Calculations on La3ErO6 (space group R-3) with r2SCAN meta-GGA (remark: 4f levels left out) yield a calculated bandgap of 4.3 eV.

Calculations on Mg6SiO8 (space group Fm-3m) with Boltzmann equation in r2SCAN yield a fraction of the phonon thermal conductivity carried by interband tunneling at 300 K (r2SCAN BTE) of 4.36 %, a ratio of maximum to minimum directional lattice thermal conductivity at 300 K from the Boltzmann transport equation with the r2SCAN functional of 1.00, a κ_lat along the lowest-conductivity axis (T = 300 K, BTE, r²SCAN) of 16.98 W/(m·K), a r2SCAN BTE mode-averaged phonon linewidth normalized by frequency at 300 K of 1.04 %, an orientation-averaged phonon thermal conductivity at 300 K from r²SCAN Boltzmann transport calculations of 16.98 W/(m·K) and an isotropically averaged lattice contribution to the thermal conductivity for a crystallite size of 50 nm at 300 K (DFT, r2SCAN) of 9.1 W/(m·K).

Calculations on cubic BAs (space group F-43m) with MPB, on r2SCAN with the gap of HSE06 (remark: the shortest wavelength that was tried) yield a short-wavelength limit of anomalous group-velocity dispersion in a waveguide of 753 nm.

With r2SCAN+rVV10, we obtain for Zr₅Ge₃ (space group P6₃/mcm) a magnetic moment per atom of 0.0 μB per atom.